Q: What does rev-vdW-DF2 give for dissociative loss of Br from Al(N(CH3)2)3Br* to Al(N(CH3)2)3* + Br* on Al-terminated ZrAl3(110) of D0₂₃ type?
A: The Al-Br bond length in the transition state (breaking bond) is 3.06 Å, the ν‡ (magnitude of the imaginary frequency, fixed slab) is 53 1/cm, the net Bader charge on the adsorbate in the activated complex is -1.27 e and the ZPE correction to the forward barrier is -0.05 eV.